Formula  Space group  Case  Functional  Remark  Result
In₂O₃ (amorphous)  -  O atom (of those within 4 Å) whose 1s level changes most at interstitial H (charge -1)  LAK ΔSCF on r2SCAN geometries  not checked against measurements; a learned potential made the glass; without the cell's charged background, about 0.2 eV higher per unit of positive charge; some sites aren't minima in HSE06; some sites include a lasting rearrangement of the glass; most sites probably have a lower form  mean O 1s core-level binding-energy shift over 28 sites (relative to the O mean in the defect-free film) -0.32 eV; ΔBE(O 1s) relative to the O mean in the defect-free film (min of 28 sites) -0.88 eV; XPS binding-energy shift of O 1s from the oxygen average in the defect-free film (highest value among 28 sites) 0.35 eV; average O 1s binding energy shift of the 10 O atoms coordinated by 3 In, with respect to the O average in the defect-free film -0.54 eV; average O 1s binding energy shift of the 18 O atoms coordinated by 4 In, with respect to the O average in the defect-free film -0.19 eV
TaN(001)/a-Al₂O₃/TaN(001) MIM structure with 4.8 added oxygen atoms per nm²  -  O atom (bonded to 3 Al at 1.75 to 1.80 Å; 2.6 Å from the defect's centre; 4.3 Å into the amorphous Al2O3 from the electrode's outer plane) at interstitial F (2.0 Å into the amorphous Al2O3 from the electrode's outer plane) in a stack  PBEsol ΔSCF on r2SCAN geometries  atoms' shifts narrowly missed their lab check; one small model of the interface; the stack has a lower, rebuilt form; the shift's zero is unsure by a few tenths of an eV  ΔE_B(O 1s) relative to the mean E_B 3 to 5.5 Å from the metal in amorphous Al₂O₃ without the defect 0.60 eV; O 1s core-level shift in the initial-state approximation, referenced to the average over sites 3–5.5 Å from the metal in defect-free a-Al₂O₃ 0.36 eV; core-hole screening contribution to the O 1s binding energy shift, referenced to the average over sites 3–5.5 Å from the metal in defect-free a-Al₂O₃ 0.24 eV
a-InZnO (In:Zn = 1:1)  -  O atom (of a hydroxyl; neighbours Zn at 2.04 Å (which has 4 O), Zn at 2.11 Å (5 O), Zn at 2.14 Å (4 O); H at 0.974 Å; 0.97 Å from the defect) at interstitial H (charge -1; as a hydroxyl; nearest metals Zn at 2.4 Å, Zn at 2.5 Å, Zn at 2.6 Å, Zn at 2.8 Å and In at 3.3 Å)  HSE06 ΔSCF on r2SCAN geometries  a learned potential made the glass; it may ionize in a larger cell; metals trap two of the electrons, and in HSE06 such forms are almost never as stable as charge +1; without the cell's charged background, about 0.2 eV higher per unit of positive charge  O 1s BE shift vs. mean O BE of the defect-free film 0.90 eV
InGaZnO₄ (amorphous)  -  hydroxyl's O at interstitial H (charge +1)  LAK ΔSCF on r2SCAN geometries  a learned potential made the glass; without the cell's charged background, about 0.2 eV higher per unit of positive charge; some sites aren't minima in HSE06; some sites include a lasting rearrangement of the glass  mean O 1s binding-energy shift of the 12 sites coordinated by 1 In and 2 Zn, referenced to the mean for O in the defect-free film 1.53 eV
cubic Sc2O3  Ia-3  vacancy of O next to interstitial H, charge +1, atom: O with 4 Sc at 2.02 to 2.18 Å, 4.2 Å from the defect  HSE06 ΔSCF on r2SCAN geometries  such values missed their lab check; the H fills the vacancy  O 1s binding energy shift with respect to the pristine bulk 0.40 eV
beta-Ga₂O₃  -  Hf_Ga–Li_Ga center, charge -1, on the Ga site with 6 O at 1.94 to 2.07 Å, atom: O with 1 Ga at 1.81 Å, 1 Hf at 1.94 Å and 1 Li at 2.13 Å, 1.9 Å from the defect  PBEsol ΔSCF on r2SCAN geometries  such values missed their lab check  oxygen 1s core-electron binding energy minus its value at the same site in the defect-free lattice -0.72 eV; ΔE_B(O 1s) relative to the perfect-crystal O site average -0.94 eV
SiO₂-capped Si₀.₇₅Ge₀.₂₅(001) pseudomorphically strained to silicon  -  O atom (bonded to 3 Si at 1.76 to 1.88 Å; 2.6 Å from the defect's centre; 1.6 Å into the Si0.75Ge0.25 from the interface) at interstitial H (charge +1; 0.4 Å into the amorphous SiO2 from the interface) in a stack  HSE06 ΔSCF  atoms' shifts narrowly missed their lab check; one small model of the interface; the alloy is an ordered stand-in; includes a wider rearrangement of the stack; includes this model's interface dipole  ΔBE(O 1s) vs. the interior mean of defect-free amorphous SiO₂ 0.55 eV
amorphous Al₂O₃ sandwiched between W(110) electrodes with 6.2 additional O atoms/nm²  -  O atom (bonded to 3 Al at 1.73 to 1.82 Å; 2.8 Å from the defect's centre; 3.3 Å into the amorphous Al2O3 from the electrode's outer plane) at N on O's site (1.2 Å outside the electrode's outer plane) in a stack  PBEsol ΔSCF on r2SCAN geometries  atoms' shifts narrowly missed their lab check; one small model of the interface; the stack has a lower, rebuilt form; the shift's zero is unsure by a few tenths of an eV  ΔE_B(O 1s) relative to the mean E_B 3 to 5.5 Å from the metal in amorphous Al₂O₃ without the defect -0.25 eV; O 1s core-level shift in the initial-state approximation, referenced to the average over sites 3–5.5 Å from the metal in defect-free a-Al₂O₃ -0.27 eV; core-hole screening contribution to the O 1s binding energy shift, referenced to the average over sites 3–5.5 Å from the metal in defect-free a-Al₂O₃ 0.02 eV
amorphous InGaZnO_x (In/Ga/Zn molar ratio 5/1/6)  -  O atom (neighbours Zn at 1.90 Å (which has 4 O), In at 2.13 Å (6 O), In at 2.17 Å (6 O), In at 2.40 Å (6 O)), pristine, quenched model 7  LAK ΔSCF on r2SCAN geometries  not checked against measurements; a learned potential made the glass  O 1s BE shift vs. mean O BE of the defect-free film -0.17 eV
a-InGaO (In:Ga = 3:1)  -  O atom (of a hydroxyl; neighbours In at 2.15 Å (which has 3 O), In at 2.20 Å (6 O); H at 1.028 Å; 1.03 Å from the defect) at interstitial H (charge -1; as a hydroxyl; nearest metals In at 2.6 Å, In at 2.6 Å, In at 2.9 Å, In at 3.2 Å and In at 3.5 Å)  HSE06 ΔSCF on r2SCAN geometries  a learned potential made the glass; metals trap two of the electrons, and in HSE06 such forms are almost never as stable as charge +1; without the cell's charged background, about 0.2 eV higher per unit of positive charge  O 1s BE shift vs. mean O BE of the defect-free film 0.55 eV
OH-terminated α-cristobalite SiO₂(101) bearing 4.9 single Si–OH groups per square nanometer  -  O atom (in C4H12NO3Si; bonded to 2 O; accepting an H bond from O) of the adsorbed product of the step O-SiH2(NHtBu)* + O3 → O-SiH(NHtBu)(OOOH)* (earlier: SiH2(NHtBu)2 binds at O-H and loses NHtBu as tBuNH2), θ = 0.61 nm⁻²  r2SCAN ΔSCF on r2SCAN+rVV10 geometries  not checked against measurements; the product may have lower forms; less sure, as electrons probably drifted into a level that the hole pulls down  core-level O 1s binding-energy shift relative to O bonded to 2 O in gaseous O₃ -6.26 eV; ΔBE_fs(O 1s) relative to O bonded to 2 O in gas-phase O₃ -1.98 eV
amorphous InGaZnO_x (In/Ga/Zn molar ratio 1/2/1)  -  O atom (of those within 4 Å) whose 1s level changes most at interstitial H (charge -1)  HSE06 ΔSCF on r2SCAN geometries  not checked against measurements; a learned potential made the glass; without the cell's charged background, about 0.2 eV higher per unit of positive charge; most sites include a lasting rearrangement of the glass; most sites probably have a lower form  mean O 1s core-level binding-energy shift over 31 sites (relative to the O mean in the defect-free film) -0.25 eV; ΔBE(O 1s) relative to the O mean in the defect-free film (min of 31 sites) -0.89 eV; XPS binding-energy shift of O 1s from the oxygen average in the defect-free film (highest value among 31 sites) 0.77 eV; mean O 1s binding-energy shift of the 6 sites coordinated by 2 Ga and 1 Zn, referenced to the mean for O in the defect-free film -0.40 eV; mean O 1s binding-energy shift of the 4 sites coordinated by 1 In and 2 Ga, referenced to the mean for O in the defect-free film -0.51 eV; average O 1s chemical shift for oxygen bonded to 1 In, 2 Ga and 1 Zn (4 sites, relative to the mean oxygen binding energy in the defect-free film) 0.00 eV
o-Hf₀.₅Zr₀.₅O₂ layer with TiN(111) contacts on both sides and a surplus of 5.6 O atoms per nm²  -  O atom (bonded to 1 Hf at 2.07 Å and 3 Ti at 2.09 to 2.34 Å; 2.9 Å from the defect's centre; 1.3 Å outside the electrode's outer plane that the polarization points towards) at Cl on N's site (0.9 Å into the electrode from the electrode's outer plane that the polarization points towards) in a stack  r2SCAN ΔSCF  atoms' shifts narrowly missed their lab check; one small model of the interface; the oxide has a head-to-head domain wall  O 1s chemical shift relative to the same atom in the absence of the defect -0.21 eV
GeO₂/Ge(001) stack  -  O atom (bonded to 2 Ge at 1.74 to 1.76 Å with an angle of 135°; 2.2 Å from the defect's centre; 0.2 Å into the amorphous GeO2 from the interface) at an O vacancy (charge 0; 0.9 Å into the Ge from the interface) in a stack  HSE06 ΔSCF  atoms' shifts narrowly missed their lab check; one small model of the interface  O 1s chemical shift relative to the same atom in the absence of the defect -0.01 eV
Al₂O₃-covered Al₀.₂₅Ga₀.₇₅N(0001)  -  O atom (bonded to 3 Al at 1.83 to 2.03 Å; 1.4 Å from the defect's centre; 2.4 Å into the amorphous Al2O3 from the interface at the N face (000-1) of Al0.25Ga0.75N) at an O vacancy (charge +2; 1.7 Å into the amorphous Al2O3 from the interface at the N face (000-1) of Al0.25Ga0.75N) in a stack  r2SCAN ΔSCF on HSE06 geometries  atoms' shifts narrowly missed their lab check; one small model of the interface; the glass has partly ordered; includes a wider rearrangement of the stack  O 1s chemical shift relative to the same atom in the absence of the defect 1.45 eV
amorphous In-Ga oxide (In:Ga = 1:1)  -  O atom (of a hydroxyl; neighbours Ga at 1.99 Å (which has 5 O), In at 2.29 Å (6 O); H at 0.971 Å; 0.97 Å from the defect) at interstitial H (charge -1; as a hydroxyl; nearest metals Ga at 2.4 Å, In at 2.5 Å, In at 2.6 Å, Ga at 3.1 Å and In at 3.2 Å)  LAK ΔSCF on r2SCAN geometries  a learned potential made the glass; metals trap two of the electrons, and in HSE06 such forms are almost never as stable as charge +1; includes a lasting rearrangement of the glass; without the cell's charged background, about 0.2 eV higher per unit of positive charge  O 1s BE shift vs. mean O BE of the defect-free film 0.74 eV
Al2O3 on In-terminated InP(001)  -  O atom (bonded to 1 P at 1.54 Å and 1 Al at 1.79 Å with an angle of 119°; bonded to the added P; 0.7 Å into the amorphous Al2O3 from the interface) at P on In's site (charge +2; 0.4 Å into the InP from the interface) in a stack  r2SCAN ΔSCF on HSE06 geometries  atoms' shifts narrowly missed their lab check; one small model of the interface; includes a wider rearrangement of the stack; atoms move off their sites  ΔBE(O 1s) vs. the interior mean of defect-free amorphous Al₂O₃ 1.71 eV
amorphous InGaZnO_x (In/Ga/Zn molar ratio 4/1/1)  -  O atom (neighbours In at 2.09 Å (which has 4 O), In at 2.17 Å (6 O), In at 2.19 Å (5 O), In at 2.27 Å (6 O)), pristine, quenched model 7  LAK ΔSCF on r2SCAN geometries  not checked against measurements; a learned potential made the glass  O 1s BE shift vs. mean O BE of the defect-free film 0.42 eV
amorphous HfO2 with 6.7 OH per nm²  -  O atom (in C4H10O3P; bonded to H and P; donating an H bond to O) of reacted BuPO3H2 (split into C4H10O3P (on Hf) and H (on O)), coverage 0.42 per nm²  HSE06 ΔSCF on r2SCAN+rVV10 geometries  not checked against measurements; one small patch, and a learned potential made the glass; other products may be lower  core-level O 1s binding-energy shift (relative to O bonded to H and P in gaseous BuPO3H2) -2.51 eV
a-InZnO (In:Zn = 2:1)  -  O atom (neighbours In at 2.11 Å (which has 5 O), In at 2.16 Å (5 O), In at 2.19 Å (6 O), In at 2.31 Å (6 O); 2.42 Å from the defect) at an O vacancy (charge 0; the missing O was bonded to 4 In; nearest metals In at 2.0 Å, In at 2.0 Å, In at 2.5 Å, In at 2.6 Å and In at 3.3 Å)  r2SCAN ΔSCF  not checked against measurements; a learned potential made the glass; it may ionize in a larger cell; includes a lasting rearrangement of the glass  O 1s BE shift vs. mean O BE of the defect-free film 0.05 eV
non-crystalline Hf₀.₅Zr₀.₅O₂ layer over a non-crystalline SiO₂ underlayer  -  O atom (bonded to 2 Si at 1.71 to 1.76 Å and 1 Zr at 2.16 Å; 1.5 Å from the defect's centre; 0.7 Å into the amorphous SiO2 from the interface) at an O vacancy (charge +2; 0.3 Å into the amorphous Hf0.5Zr0.5O2 from the interface) in a stack  HSE06 ΔSCF  atoms' shifts narrowly missed their lab check; one small model of the interface; includes a wider rearrangement of the stack; atoms move off their sites  O 1s chemical shift relative to the same atom in the absence of the defect 3.45 eV
non-crystalline ZrO₂ layer over a non-crystalline Al₂O₃ underlayer  -  O atom (bonded to 2 Al at 1.73 to 1.76 Å with an angle of 115°; 3.3 Å from the defect's centre; 4.7 Å into the amorphous Al2O3 from the other interface) at an O vacancy (charge 0; 5.2 Å into the amorphous Al2O3 from the interface) in a stack  HSE06 ΔSCF  atoms' shifts narrowly missed their lab check; one small model of the interface  O 1s chemical shift relative to the same atom in the absence of the defect -0.05 eV
non-crystalline HfO₂ layer over a non-crystalline InGa₃Zn₂O₈ underlayer  -  O atom (bonded to 1 Ga at 1.90 Å, 1 Zn at 1.99 Å and 1 Hf at 2.03 Å; 3.1 Å from the defect's centre; 0.2 Å into the amorphous InGa3Zn2O8 from the interface) at a Ga vacancy with added 3 H (charge 0; 2.5 Å into the amorphous InGa3Zn2O8 from the interface) in a stack  HSE06 ΔSCF  atoms' shifts narrowly missed their lab check; one small model of the interface  O 1s chemical shift relative to the same atom in the absence of the defect 0.07 eV
amorphous ZrO2 between TiN(001) electrodes with 5.2 more O per nm²  -  added O atom (bonded to 6 Ti at 2.19 to 2.21 Å; 4.3 Å into the electrode from the electrode's outer plane) at O on N's site (4.3 Å into the electrode from the electrode's outer plane) in a stack  PBEsol ΔSCF on r2SCAN geometries  atoms' shifts narrowly missed their lab check; one small model of the interface; the shift's zero is unsure by a few tenths of an eV; includes this model's interface dipole  ΔE_B(O 1s) relative to the mean E_B 3 to 5.5 Å from the metal in amorphous ZrO₂ without the defect 1.47 eV; O 1s core-level shift in the initial-state approximation, referenced to the average over sites 3–5.5 Å from the metal in defect-free a-ZrO₂ 2.07 eV; core-hole screening contribution to the O 1s binding energy shift, referenced to the average over sites 3–5.5 Å from the metal in defect-free a-ZrO₂ -0.60 eV